According to r2SCAN+rVV10, PbGe3O8 (space group Cmmm) has a lowest optical phonon at the zone centre (negative if imaginary) of 96.41 cm⁻¹.

At the rev-vdW-DF2 level, cubic BaF2 (space group Fm-3m, cubic) (remark: doubtful) shows a lowest optical phonon at the zone centre (negative if imaginary) of 197.0 cm⁻¹.